Task: estimate the PBE result for the (001) surface of monoclinic InGaO3 (C2/m) (17.9 Å film).
Answer: nearest-neighbor distance averaged over all atoms 1.918 Å, height difference between the highest and lowest nuclei in the film 16.87 Å and shortest interatomic distance 1.834 Å

Task: estimate the PBEsol result for the (11-20) surface of Y3AlN4 (R-3m) (8.3 Å film).
Answer: nearest-neighbor distance averaged over all atoms 2.168 Å, height difference between the highest and lowest nuclei in the film 6.826 Å and shortest interatomic distance 1.921 Å